Simulation summary

formula & case & method & remark & shortest bond from adsorbate H to surface Ru [Å] \\
\hline
SiH(NMe2)3 adsorbed on Ru(0001), with a quarter layer of O in hcp hollows (2×2) & adsorbed without dissociation, 0.99/nm² & vdW-DF2 & at best metastable, as a reacted form is lower in r2SCAN+rVV10 & 1.95 \\